Computed values

the gas-phase ligand exchange PtF6 + SiH2Cl2 → PtHF5 + SiHCl2F
functional: ωB97X-D3(BJ)
length of the new silicon–fluorine bond in the second reaction product: 1.59 Å
Mayer bond order of the new Si-F bond in the second product: 1.15
Hirshfeld charge on Si in the second product: 0.43 e

SiF2(CH3)2···Al(CH3)2F product complex formed by gas-phase ligand exchange between SiF3CH3 and Al(CH3)3, spin multiplicity 1
functional: ωB97X-D3(BJ)
r_Si–F (bond cleaved in the reaction): 2.99 Å
Mayer bond index of the Si-F bond that the reaction cleaves: 0.04
r_Al–C (bond cleaved in the reaction): 3.87 Å
Mayer bond index of the Al-C bond that the reaction cleaves: 0.00
distance between the Si and C atoms that become bonded in the reaction: 1.83 Å
Mayer bond order (MBO) of the Si–C bond created during the reaction: 1.19

the first transition state in the aqueous cleavage of the Si-F bond of Si(OH)3-F by water, 4 further explicit waters, in pure water, associative path; at this point: Si-O forms
functional: B3LYP-D4/C-PCM
Si-F bond distance (bond to the leaving group): 1.647 Å
abs(ν_imag): 134 cm^-1
silicon–oxygen separation along the forming bond: 2.302 Å
angle between the forming bond and the leaving-group bond: 176 deg

transition state of the gas-phase ligand exchange SiF4 + Si(CH3)3(N(CH3)2) → SiF3N(CH3)2 + SiF(CH3)3, along the singlet reaction coordinate
functional: ωB97X-D3(BJ)
r(Si–F) for the bond being broken: 1.90 Å
MBO(Si–F) for the breaking bond: 0.54
r(Si–N) for the bond being broken: 2.14 Å
MBO(Si–N) for the breaking bond: 0.51
interatomic distance R(Si-N) of the incipient bond: 1.80 Å
Mayer bond order (MBO) of the Si–N bond being formed: 0.89

pre-reaction complex of the gas-phase ligand exchange SiF(CH3)3 + Al(CH3)3 → Si(CH3)4 + Al(CH3)2F, spin multiplicity 1
functional: ωB97X-D3(BJ)
r_Si–F (bond cleaved in the reaction): 1.67 Å
Mayer bond index of the Si-F bond that the reaction cleaves: 0.82
r_Al–C (bond cleaved in the reaction): 1.97 Å
Mayer bond index of the Al-C bond that the reaction cleaves: 1.02
distance between the Si and C atoms that become bonded in the reaction: 3.76 Å
Mayer bond order (MBO) of the Si–C bond created during the reaction: 0.00

the gas-phase protolysis SiH2F2 + H2 → SiH3F + HF
functional: ωB97X-D3(BJ)
length of the first reactant's silicon–fluorine bond undergoing reaction: 1.59 Å
Mayer bond index for the Si-F bond that reacts in the first reactant: 1.12
Si Hirshfeld charge (first reactant): 0.53 e
d(H–H) of the reacting bond in the second reactant: 0.76 Å
Mayer bond order of the reacting H–H bond in the second reactant: 1.00

SiF2(CH2CH3)2···Zn(C2H5)F product complex formed by gas-phase ligand exchange between SiF3CH2CH3 and Zn(C2H5)2, spin multiplicity 1
functional: ωB97X-D3(BJ)
r_Si–F (bond cleaved in the reaction): 3.05 Å
Mayer bond index of the Si-F bond that the reaction cleaves: 0.03
r_Zn–C (bond cleaved in the reaction): 4.24 Å
Mayer bond index of the Zn-C bond that the reaction cleaves: 0.00
distance between the Si and C atoms that become bonded in the reaction: 1.84 Å
Mayer bond order (MBO) of the Si–C bond created during the reaction: 1.13

product-side complex in the gas-phase protolytic ligand exchange SiF(NH2)3 + NH3 → Si(NH2)4 + HF, spin multiplicity 1
functional: ωB97X-D3(BJ)
r_Si–F (bond cleaved in the reaction): 3.30 Å
Mayer bond index of the Si-F bond that the reaction cleaves: 0.06
r_H–N (bond cleaved in the reaction): 1.63 Å
Mayer bond index of the H-N bond that the reaction cleaves: 0.18
distance between the Si and N atoms that become bonded in the reaction: 1.76 Å
Mayer bond order (MBO) of the Si–N bond created during the reaction: 1.03

the gas-phase silylation ZrF4 + Si2Cl6 → Zr(SiCl3)F3 + SiCl3F
functional: ωB97X-D3(BJ)
length of the new silicon–fluorine bond in the second reaction product: 1.58 Å
Mayer bond order of the new Si-F bond in the second product: 1.18
Hirshfeld charge on Si in the second product: 0.42 e